Computed values

| Formula | Case | Functional | Remark | Energy of reaction (final minus initial state) [eV] |
|---|---|---|---|---|
| near-interface regular oxygen atom, a-Al2O3 on a-InGaZnO4 | 1.4 Å into the amorphous Al2O3 from interface 2, total charge +1, reaction: among the atoms of O-H, a step that breaks In-O, In-O, In-O, Zn-O, O-Al, O-H, Al-O and Al-O and forms In-O, In-O, In-O, O-Al, O-Al and O-H | HSE | one path at one site in one model; may include a change elsewhere in the stack; the products have a lower arrangement; not checked against measurements | 0.85 |
| Si dangling bond backed by two O and one Si near the SiO2/Si(001) interface (model 2) | 0.9 Å into the amorphous SiO2 from interface 1, total charge -1, reaction: Si-H + H in a bond of the channel → bare Si + H2 | HISS | one path at one site in one model; the bonds that change differ from those named; an end point may not be fully relaxed; the path dips below its end; the same calculation in HSE06 missed its lab check | 0.96 |
| O vacancy in the vicinity of the a-InGaZn4O7/a-HfO2 interface | 2.9 Å into the amorphous InGaZn4O7 from interface 2, total charge +1, reaction: H in the O vacancy → the vacancy + H on a nearby anion | HSE | one path at one site in one model; an end point may not be fully relaxed; may include a change elsewhere in the stack; not checked against measurements | 0.28 |
| an N dangling bond (backed by three Ga) near the interface of SiO2 on the polar faces of GaN | 1.0 Å into the GaN from interface 2, the N face, (000-1), of GaN against SiO2, total charge 0, reaction: N• + H2 → N-H + H | HSE | one path at one site in one model; the reactants have a lower arrangement; the products have a lower arrangement; not checked against measurements | -0.63 |
| ordinary Zn–O bond in the vicinity of the interface of amorphous SiO2 on amorphous InGaZnO4 | 0.6 Å into the amorphous SiO2 from interface 1, total charge 0, reaction: among the atoms of Zn-O + NH3, a step that breaks In-O, In-O, Zn-O, Zn-O, Zn-O, Si-N and N-H and forms In-O, Zn-N, Zn-O, Zn-N and O-H | r²SCAN+rVV10 | one path at one site in one model; may include a change elsewhere in the stack; not checked against measurements | 2.31 |
| near-interface Ga dangling bond with three N back-bonds at Si3N4 on both polar faces of GaN | 0.6 Å into the GaN from interface 1, the Ga face, (0001), of GaN against Si3N4, total charge 0, reaction: Ga-H + HF → Ga-F + H2 | RPBE | one path at one site in one model; not checked against measurements | -0.84 |
| Si dangling-bond defect backed by Ge, O and Si, one each, near the interface of HfO2/SiO2 on Si0.75Ge0.25(001) strained to Si | 0.6 Å into the Si0.75Ge0.25 from interface 1, the upper (001) face of Si0.75Ge0.25 against SiO2, total charge 0, reaction: Si• + HCl → Si-Cl + H | r²SCAN+rVV10 | one path at one site in one model; the molecule starts bonded to another atom; the released atom ends up bonded, not free; an end point may not be fully relaxed; the products have a lower arrangement; not checked against measurements | 0.58 |
| a Si dangling bond (backed by two Si and one O) near the interface of SiO2 on Si0.75Ge0.25(001) strained to Si | 0.7 Å into the Si0.75Ge0.25 from interface 2, total charge +1, reaction: among the atoms of Si-H + H on an anion, a step that breaks O-H and forms H-H | HSE | one path at one site in one model; the H2 is bound to the site; this method missed its lab check | 0.15 |
| near-interface Si dangling bond with Si-Ge, Si-O and Si-Si back bonds in the stack of SiO2 on Si0.5Ge0.5(001) biaxially strained to match Si | 0.7 Å into the Si0.5Ge0.5 from interface 2, total charge +1, reaction: among the atoms of Si-H + H in a bond of the channel, a step that breaks Si-H and Si-H and forms Si-Si and H-H | HSE | one path at one site in one model; the H2 is bound to the site; this method missed its lab check | 0.39 |
| ordinary Al–O bond in the vicinity of the interface of amorphous Al2O3 on amorphous SiO2 | 0.6 Å into the amorphous Al2O3 from interface 1, total charge 0, reaction: Al-O + H2O → Al-OH + H-O | HSE | one path at one site in one model; the bonds that change differ from those named; an end point may not be fully relaxed; the path dips below its end; not checked against measurements | 0.89 |
| a regular As-As bond near the interface of Al2O3 on As-terminated In0.5Ga0.5As(001) | 1.2 Å into the In0.5Ga0.5As from interface 2, the lower As-terminated (001) face of In0.5Ga0.5As against Al2O3, total charge 0, reaction: As-As + H2 → As-H + H-As | RPBE | one path at one site in one model; not checked against measurements | 0.21 |
| •Ga≡N3 defect near the HfO2/GaN(0001) interface | 0.7 Å into the GaN from interface 1, the Ga face, (0001), of GaN against HfO2, total charge 0, reaction: Ga• + H2 → Ga-H + H | LC-ωPBE | one path at one site in one model; the end was held apart, and is no minimum; the released atom ends up bonded, not free; not checked against measurements | 0.73 |